Calculated properties

crystal	space group	case	observed	theory	remark	heat of formation [eV/atom]
In<sub>6</sub>P<sub>4</sub>SbAs	Cm, no. 8	-	-	PBEsol	-	-0.2
ZrSnH<sub>4</sub>	R-3m, no. 166	-	-	PBE	-	0.0
MnBi<sub>2</sub>F<sub>12</sub>	I-42d, no. 122	-	-	PBE+U	-	-2.4
Al<sub>2</sub>B<sub>3</sub>N<sub>5</sub>	Fmm2, no. 42	-	-	PBE	doubtful: it includes the strain energy of another functional's geometry	-1.0
P4S3Se3	Cm	-	-	RPBE+D3	doubtful: it includes the strain energy of another functional's geometry	0.0
WO<sub>3</sub>	P4/nmm, no. 129	-	WO3 (P21/c): formation enthalpy -201.45 kcal/mol (298 K, yellow form)	PBE	-	-2.2
SrEu	Cmmm, no. 65	-	-	PBEsol	-	0.0
AsAlNSb	P3m1	-	-	PET-OMAD-S (machine-learned potential)	-	0.4
MoTiC2	P3m1	-	-	PET-OMAD-S (machine-learned potential)	-	-0.1
Ru<sub>4</sub>GePb	P-6, no. 174	-	-	PBEsol	doubtful: it includes the strain energy of another functional's geometry	0.5
Li<sub>2</sub>GeWSe<sub>6</sub>	R3, no. 146	-	-	PET-OMat-S (machine-learned potential)	-	-0.5
Re<sub>2</sub>S<sub>3</sub>Se	P3m1, no. 156	-	-	PBE+rVV10L	-	-0.3
Sr<sub>2</sub>HfZrO<sub>6</sub>	P4/mbm, no. 127	-	-	PBEsol	-	-3.4
BaSrTi<sub>2</sub>O<sub>6</sub>	Pm, no. 6	-	-	MACE-MPA-0 (machine-learned potential)	-	-3.3
Mg4SSeTe2	I4/mmm	-	-	LDA	doubtful: it includes the strain energy of another functional's geometry	-1.1
MgSc<sub>2</sub>O<sub>4</sub>	I4/mmm, no. 139	-	-	MACE-MPA-0 (machine-learned potential)	-	-3.0
Ge<sub>2</sub>Sc<sub>2</sub>Se<sub>2</sub>Te<sub>3</sub>	Cm, no. 8	-	-	MACE-MPA-0 (machine-learned potential)	-	-0.8
CoNi<sub>2</sub>Pd<sub>2</sub>	R3m, no. 160	-	-	vdW-DF	doubtful: it includes the strain energy of another functional's geometry	0.1
Re3Ga	Cmcm	-	-	LDA	-	0.1
Ru<sub>4</sub>GeSi<sub>3</sub>	Pm, no. 6	-	-	r²SCAN+rVV10	doubtful: it includes the strain energy of another functional's geometry	-0.5
Mo<sub>5</sub>Al<sub>3</sub>	I4/mcm, no. 140	-	-	PET-OMat-S (machine-learned potential)	-	-0.1
SrCaZrTiO<sub>6</sub>	P-42c, no. 112	-	-	LDA	-	-3.6
NbWO4	-	sheet	-	r²SCAN	doubtful: it includes the strain energy of another functional's geometry	-2.2
AuSbS<sub>2</sub>	R-3m, no. 166	-	-	MS2	doubtful: it includes the strain energy of another functional's geometry	0.1
B<sub>4</sub>N<sub>3</sub>Sb	P-6m2, no. 187	-	-	PBE+D3(BJ)	-	1.2
Sn<sub>5</sub>MgO<sub>6</sub>	Pm, no. 6	-	-	MACE-MPA-0 (machine-learned potential)	doubtful: it includes the strain energy of another functional's geometry	-1.6
Sc<sub>2</sub>YGa<sub>3</sub>N<sub>6</sub>	Cm, no. 8	-	-	LDA	doubtful: it includes the strain energy of another functional's geometry	-1.2
Cr3GaB4	Pmmm	-	-	PBEsol	-	-0.4
NaSr<sub>2</sub>O<sub>6</sub>I	Fm-3m, no. 225	-	-	PBEsol	doubtful	-1.9
MnFePtNi<sub>9</sub>	P4mm, no. 99	-	-	PBEsol	-	-0.1
BaGa<sub>2</sub>B<sub>2</sub>	I4/mmm, no. 139	-	-	PET-OMat-S (machine-learned potential)	-	0.3
NbSiC<sub>2</sub>	R3m, no. 160	-	-	AM05	-	0.1